[transition-state theory on RPBE//r²SCAN+rVV10] Si(100)-(2×1), with one H on each dimer atom, etch step Cl2(g) → Cl (held as an anion, near the surface but with no covalent bond to it) + Cl (on a further Si and a further Si), with the surface's Si-Si parted (the first reaction of Cl2 near the Si-Si back bond of (*Si)2SiCl2; once the site has reacted with 1 HCl), 1.18 nm² cell (remark: r2SCAN+rVV10 missed its lab check on barriers; a lower path may exist; another bond may react more easily): log10 of the rate of passing over the activation barrier in s⁻¹ per available site, gas reactant at 1 Torr, 25 °C = -11.8, log10 of the rate of passing over the activation barrier in s⁻¹ per available site, gas reactant at 1 Torr, 250 °C = -5.8, log10 of the rate of passing over the activation barrier in s⁻¹ per available site, gas reactant at 1 Torr, 600 °C = -2.5
[transition-state theory on rev-vdW-DF2//r²SCAN+rVV10] alpha-cristobalite SiO2 (101) surface, single silanol coverage 4.9 /nm², reaction O-H* + SiMe3Cl → O-SiMe2Cl* + CH4 (first ligand exchange), slab model with a 1.63 nm² lateral cell (remark: r2SCAN+rVV10 missed its lab check on barriers; a lower path may exist; other bonds change too): log10 of the gas-surface reaction rate in s⁻¹ per free site at a reactant gas pressure of 1 Torr and 100 °C = -18.2, log10 of the gas-surface reaction rate in s⁻¹ per free site at a reactant gas pressure of 1 Torr and 200 °C = -14.2, log10 of the gas-surface reaction rate in s⁻¹ per free site at a reactant gas pressure of 1 Torr and 300 °C = -11.7, log10 of the gas-surface reaction rate in s⁻¹ per free site at a reactant gas pressure of 1 Torr and 400 °C = -9.8, common logarithm of the rate constant in s⁻¹ for the adsorbed reactant to cross the barrier at 100 °C = -12.4, common logarithm of the rate constant in s⁻¹ for the adsorbed reactant to cross the barrier at 200 °C = -7.2
[transition-state theory on RPBE//r²SCAN+rVV10] unpassivated, adsorbate-free Si(001) surface, 2×1, reaction PH3(g) → PH2* + H* (dissociative adsorption; PH2 goes to the Si atom and H to the Ge atom) at the two atoms of one dimer (bare Si and bare Ge), slab model with a 2.36 nm² lateral cell (remark: r2SCAN+rVV10 missed its lab check on barriers): log10 of the gas-surface reaction rate in s⁻¹ per free site at a reactant gas pressure of 1 Torr and 400 °C = 1.0, log10 of the gas-surface reaction rate in s⁻¹ per free site at a reactant gas pressure of 1 Torr and 600 °C = 1.3, log10 of the gas-surface reaction rate in s⁻¹ per free site at a reactant gas pressure of 1 Torr and 800 °C = 1.5, log10 of the gas-surface reaction rate in s⁻¹ per free site at a reactant gas pressure of 1 Torr and 1000 °C = 1.7, common logarithm of the rate constant in s⁻¹ for the adsorbed reactant to cross the barrier at 400 °C = 6.7, common logarithm of the rate constant in s⁻¹ for the adsorbed reactant to cross the barrier at 600 °C = 8.0